## SnZrS4, 2D form
LDA results
ionisation energy: 6.8 eV

## HfSSe, 2D form, uniaxial Δa/a_0 = +1.6%, with a the shortest lattice vector
HSE06 results
ionisation energy: 6.3 eV

## BiInSeTe2, 2D form
LDA results
remark: doubtful
ionisation energy: 5.6 eV

## ordered SnS0.5Se0.5, 2D form
PBE0@PBE results
ionisation energy: 4.7 eV

## PtSSe, sheet
r²SCAN results
ionisation energy: 6.2 eV

## gallium monoselenide, 2D form
PBEsol results
ionisation energy: 5.9 eV

## ordered AlSe0.5S0.5, 2D form, in the Ga2SeS lattice
r²SCAN results
ionisation energy: 6.2 eV

## GeSe, sheet, +3% biaxial strain in its plane
PBE results
ionisation energy: 4.9 eV

## BiSb5Te9, 2D form, uniaxial Δa/a_0 = +0.5%, with a the shortest lattice vector
PBE results
ionisation energy: 5.1 eV

## TiSn2S6, 2D form
HSE06 results
ionisation energy: 6.9 eV

## In6Te3Se2S, 2D form
r²SCAN results
ionisation energy: 5.4 eV

## BiSb3Se3Te3, 2D form, strained +1.2% along both in-plane axes
HSE06@PBE results
remark: doubtful
ionisation energy: 5.2 eV

## WMo2S6, 2D form
PBE results
ionisation energy: 5.9 eV

## indium(II) sulfide, 2D form
PBEsol results
ionisation energy: 6.4 eV

## zinc selenogallate, 2D form, in the ZnGa2S4 lattice
PBEsol results
ionisation energy: 4.2 eV

## BiSbSe3, 2D form
HSE06@PBE results
remark: doubtful
ionisation energy: 5.9 eV

## BiAsSe2Te, sheet
PBE results
remark: doubtful
ionisation energy: 5.8 eV

## Hf2PtS5Se, sheet, +2% uniaxial strain in its plane, at right angles to a shortest lattice vector
BLYP results
remark: doubtful
ionisation energy: 5.7 eV

## PbMnCl2I2, 2D form
r²SCAN results
ionisation energy: 6.3 eV

## In2SeS, sheet
r²SCAN results
ionisation energy: 5.8 eV

## As4P3Br3, 2D form, ε_xx = +2.4%, other strain components zero, x ∥ shortest lattice vector
PBE results
remark: doubtful
ionisation energy: 5.4 eV

## WSTe, 2D form
r²SCAN results
remark: doubtful
ionisation energy: 4.5 eV

## ordered Cd0.5Hg0.5Br2, 2D form, uniaxially strained in-plane by +3.2%, normal to a shortest lattice vector, remaining dimensions unchanged
PBE+D3(BJ) results
ionisation energy: 7.1 eV

## PbBi2Te4, 2D form
r²SCAN results
ionisation energy: 5.7 eV

## Hf2SnTiS8, 2D form
r²SCAN results
ionisation energy: 6.6 eV

## ScSbSeTe2, sheet, on the lattice of AsSbSeTe2
PBE results
ionisation energy: 5.2 eV

## Sn6MgZnO8, 2D form, strained +1% along both in-plane axes
HSE06 results
remark: doubtful
ionisation energy: 5.4 eV

## Bi2Sb4Te9, 2D form, strained +1% along both in-plane axes
HSE06@PBE results
ionisation energy: 5.4 eV

## GeGaSbTe4, 2D form
rSCAN results
remark: doubtful
ionisation energy: 5.3 eV

## thallium gallium ditelluride, 2D form, +1.5% in-plane uniaxial strain perpendicular to the shortest lattice vector
revPBE results
remark: doubtful
ionisation energy: 4.6 eV

## CdF2, sheet, +3.2% uniaxial strain along a shortest lattice vector, other dimensions held
HSEsol results
ionisation energy: 10.3 eV

## BiScSeTe2, 2D form, ε_xx = +4.8%, other strain components zero, x ∥ shortest lattice vector
AM05 results
ionisation energy: 5.6 eV